- AlSCl, Cl_S× center in a sheet, 36-atom cell: HSE06 (remark: doubtful) CBM depth below vacuum 4.16 eV
- KHI2 (I4/mcm), (100) face, 11.8 Å film: vdW-DF3-opt1 CBM depth below vacuum 2.45 eV
- Li2TlCl3, (010)-cut slab, about 8 Å thick (on the ordered crystal's own axes), with Rb for the outermost Tl: HISS+SOC CBM depth below vacuum 1.59 eV
- Cs2Tl3Cl5 (C2/m), (100) face, 13.3 Å film: r2SCAN CBM depth below vacuum 2.03 eV
- InGa3Se3S, sheet: r2SCAN CBM depth below vacuum 3.90 eV
- In2Te3 (R-3c), (0001) face, 10.0 Å film: r2SCAN+D3(BJ) CBM depth below vacuum 5.31 eV
- WMo2SSe5 (Cm), sheet, 2 layers: TASK (remark: doubtful) CBM depth below vacuum 3.96 eV
- CrSCl (Pmmn), sheet, 2 layers: LDA+U CBM depth below vacuum 6.10 eV
- BiTe2 (C2/m), two-dimensional structure, 1 layer: PBEsol+D3(BJ) CBM depth below vacuum 4.24 eV
- RbCdInCl6 (P312), (11-20) face, 6.7 Å film: HISS CBM depth below vacuum 3.56 eV
- Ba2SrSn2Sb4 (C2/m), (010) face, 5.3 Å film: HSE06 (remark: doubtful: this k-mesh is coarse for a metal) CBM depth below vacuum 3.02 eV
- CaO4Cl2 (Ccce), two-dimensional structure, 1 layer: rVV10 CBM depth below vacuum 2.29 eV
- SrS, (001)-cut slab, about 15 Å thick: PBEsol CBM depth below vacuum 2.23 eV
- TiSiO4 (P-42_1m), (001) face, 11.4 Å film: TASK CBM depth below vacuum 2.55 eV
- Cs2NaFeCl6 double perovskite (Fm-3m), (110) face, 14.5 Å film: mBEEF CBM depth below vacuum 5.79 eV
- Hf3S2Se3Te (Cm), two-dimensional structure, 1 layer: r2SCAN+D3(BJ) CBM depth below vacuum 4.84 eV